We ran PW91 on Cu3InGa2S3Se3 in P31m (remark: doubtful: it includes the strain energy of another functional's geometry) and found that its energy of formation is -0.41 eV/atom.

We ran PBE on Be4S3SeTe6Zn6 in Pm and found that its energy of formation is -0.51 eV/atom.

When TiPtSi2 in Pmn21 is calculated with LDA (remark: doubtful: it includes the strain energy of another functional's geometry), the energy of formation is -0.64 eV/atom.

We ran PBE+D3(BJ) on a 2D sheet of MoSe4W in C2/m (1-layer) and found that its energy of formation is -0.51 eV/atom.

We ran LDA on C2N6NbTa2W5 in I4mm and found that its energy of formation is -0.60 eV/atom.

When Cd2AsPSe6 in R3 is calculated with optB88-vdW, the energy of formation is -0.25 eV/atom.

When GeBiSbTe4 in R3m is calculated with LDA, the energy of formation is -0.13 eV/atom.

When Ga2NP in P3m1 is calculated with PET-OMAD-S (machine-learned potential), the energy of formation is -0.25 eV/atom.